crystal & space group & theory & shortest Ti–Ga distance [Å] & shortest Sc–Ga distance [Å] \\
\hline
tetragonal ScTiGa & P4/nmm, no. 129 & r2SCAN & 2.76 & 2.84 \\